[r2SCAN+U] lithium manganese silicate [Pc], temperature: 600 K: wavenumber below which modes carry 50% of the heat in a polycrystal with 100 nm grains = 76 cm-1, wavenumber below which modes carry 90% of the heat in a polycrystal with 100 nm grains = 197 cm-1